Formula, System, Method, Remark, Result
ZnSnO3 with an amorphous structure, "reaction Sn-O + NH3 → Sn-NH2 + H-O of one molecule with one Sn-O bond, at a representative 2.06 Å Sn–O bond, with the attacked Sn coordinated by 6 O, and the leaving O by 2 Zn and 2 Sn at 91°, 98° and 104° to that bond", r²SCAN+rVV10, this method missed its lab check on reaction energies; a learned potential made the glass; other bonds change too; the search is unsure in glasses with a metal; the attacked bond doesn't fully break; includes a lasting rearrangement of the glass, "reaction free energy ΔG (T = 25 °C, p = 1 bar for each gas) 1.99 eV; reaction free energy ΔG (T = 400 °C, p = 1 bar for each gas) 2.67 eV; reaction free energy ΔG (T = 900 °C, p = 1 bar for each gas) 3.55 eV"
low-k organosilicate glass (SiCOH) with a 1:3 CH3:Si ratio (Si30C10O55H30 supercell), "reaction Si-CH3 + H2S → Si-SH + CH4 of one molecule with one Si-CH3 bond, for one representative 1.83 Å Si–C bond, attacked Si coordinated by 3 O and 1 C, leaving C by 3 H and 1 Si, at 110°, 111° and 112° to the breaking bond", r²SCAN+rVV10, this method missed its lab check on reaction energies; the glass is a bond-switching model, "Gibbs energy of reaction ΔrG (25 °C, by-product as a free gas, all partial pressures 1 bar) -0.50 eV; Gibbs energy of reaction ΔrG (400 °C, by-product as a free gas, all partial pressures 1 bar) -0.45 eV; Gibbs energy of reaction ΔrG (900 °C, by-product as a free gas, all partial pressures 1 bar) -0.36 eV"